1. reaction Mo(N(CH3)2)4* → Mo(N(CH3)2)3* + N(CH3)2* on Si-terminated tetragonal MoSi2(112) precovered with 15.7 Si per nm², surface cell area 1.65 nm²: r²SCAN+rVV10//rev-vdW-DF2 (remark: the same calculation in rev-vdW-DF2 missed its lab check on clean surfaces' barriers; the barrier may be too high, as the path starts above the reactants' lowest state; the search may have missed a lower arrangement of the layer; the layer is metastable; the clean surface's value is doubtful; the clean surface's cell may differ in width; it binds differently on the clean surface) change in apparent activation energy relative to the clean surface, both measured from the gas phase -1.02 eV
2. reaction Ru(PhEt)(chd)* + O* → Ru(PhEt)* + cyclo[CH(O)CH2CH2CHCHCH]* on Ru(0001) precovered with 7.5 O per nm², 1.59 nm² cell, PhEt: ethylbenzene, chd: 1,3-cyclohexadiene: rev-vdW-DF2 (remark: this method missed its lab check on clean surfaces' barriers; the clean surface's value is doubtful; only an estimate, as no saddle converged; the clean surface's cell may differ in width; it binds differently on the clean surface) change in apparent activation energy relative to the clean surface, both measured from the gas phase 2.29 eV
3. the reaction Mo(cyclo[CCHCHCHCHCH])* → Mo* + cyclo[CCHCHCHCHCH]* on Mo(321) precovered with 7.2 C per nm², 1.11 nm² cell: RPBE//rev-vdW-DF2 (remark: the barrier may be far too high, as the path may not begin at the reactant's lowest pose; the surface itself rearranges) change in apparent activation energy relative to the clean surface, both measured from the gas phase -0.58 eV
4. the reaction Al(N(CH3)3)* → Al* + N(CH3)3* on Rh(111) precovered with 11.9 AlF per nm², 1.01 nm² cell: RPBE//rev-vdW-DF2 (remark: the layer rearranges into a higher form than its reference, and a lower one may exist; the search may have missed a lower arrangement of the layer; only an estimate, as no saddle converged; it binds differently on the clean surface; the top lies below the separated reactants or products) change in apparent activation energy relative to the clean surface, both measured from the gas phase 2.71 eV
5. reaction Ir(C2H4)2(acac)* → Ir(C2H4)(acac)* + C2H4* on Ir(211) precovered with 4.4 Al per nm², 1.82 nm² cell, acac: acetylacetonate: rev-vdW-DF2 (remark: this method missed its lab check on clean surfaces' barriers; DFT didn't follow the whole path; the clean surface's value is doubtful; it binds differently on the clean surface) change in apparent activation energy relative to the clean surface, both measured from the gas phase 0.04 eV
6. Si2H6(ads) → SiH3SiH2(ads) + H(ads) on CoSi2(111) (Si termination, Si precoverage 16.1 nm⁻²), surface cell area 1.12 nm²: optB88-vdW//rev-vdW-DF2 (remark: the same calculation in rev-vdW-DF2 missed its lab check on clean surfaces' barriers; the clean surface's value is doubtful; it binds differently on the clean surface) change in apparent activation energy relative to the clean surface, both measured from the gas phase 0.65 eV
7. the reaction Cu(hfac)(vtms)* → Cu(hfac)* + vtms* on Al-terminated θ-CuAl2(001) precovered with 5.5 CH3 per nm², 1.83 nm² cell, hfac: hexafluoroacetylacetonate, vtms: vinyltrimethylsilane, SiC5H12: r²SCAN+rVV10//rev-vdW-DF2 (remark: the same calculation in rev-vdW-DF2 missed its lab check on clean surfaces' barriers; the saddle has no imaginary mode on a rigid slab; the surface itself rearranges; the layer rearranges into a higher form than its reference, and a lower one may exist; the clean surface's value is doubtful; further bonds break past the saddle) change in apparent activation energy relative to the clean surface, both measured from the gas phase 1.35 eV
8. decomposition of adsorbed Ni(PF3)4 to adsorbed Ni(PF3)3 and PF3 over Ni/Si-terminated NiSi(111) with 13.0 preadsorbed silicon atoms per square nanometer, surface cell area 1.54 nm²: r²SCAN+rVV10//rev-vdW-DF2 (remark: the same calculation in rev-vdW-DF2 missed its lab check on clean surfaces' barriers; the surface itself rearranges; the search may have missed a lower arrangement of the layer; the clean surface was searched harder than the layer; the clean surface's cell may differ in width; it binds differently on the clean surface) change in apparent activation energy relative to the clean surface, both measured from the gas phase -0.06 eV
9. reaction Co(CH2CHCH2)(CO)3* → Co(CH2CHCH2)(CO)2* + CO* on Co/Si-terminated CoSi(100) precovered with 3.8 CO per nm², surface cell area 1.56 nm²: optB88-vdW//rev-vdW-DF2 (remark: the same calculation in rev-vdW-DF2 missed its lab check on clean surfaces' barriers; the barrier may be too high, as the path starts above the reactants' lowest state; an earlier saddle may be higher; the clean surface's value is doubtful; the clean surface's cell may differ in width) change in apparent activation energy relative to the clean surface, both measured from the gas phase -0.04 eV
10. reaction Al(CH3CH(CH2)CH3)3* → Al(CH3CH(CH2)CH3)2* + CH3CH(CH2)CH3* on Al/Ni-terminated NiAl(110) precovered with 3.0 (Cp) per nm², surface cell area 1.64 nm²: rev-vdW-DF2 (remark: this method missed its lab check on clean surfaces' barriers; the barrier may be too high, as the path starts above the reactants' lowest state; the saddle has no imaginary mode on a rigid slab; it binds differently on the clean surface) change in apparent activation energy relative to the clean surface, both measured from the gas phase 1.91 eV
11. the reaction Al(CH3)3* → Al(CH3)2* + CH3* on Al/Sc-terminated Al3Sc(111) precovered with 8.6 Cl per nm², 1.16 nm² cell: r²SCAN+rVV10//rev-vdW-DF2 (remark: the same calculation in rev-vdW-DF2 missed its lab check on clean surfaces' barriers; it binds differently on the clean surface) change in apparent activation energy relative to the clean surface, both measured from the gas phase 1.48 eV